| formula | symmetry | case | theory | calculated energy band gap [eV] |
|---|---|---|---|---|
| trigonal Re3S4Se2 | P3m1 | - | rev-vdW-DF2 | 0.00 |
| BeHg3S2Te2 | R3m | on the lattice of BeCd3S2Te2 | optB88-vdW | 0.00 |
| trigonal TiZr3Se6Te2 | P3m1 | at p = 4.5 GPa | TASK | 0.00 |
| trigonal Ga3PBiSb | P3m1 | - | HSEsol | 0.00 |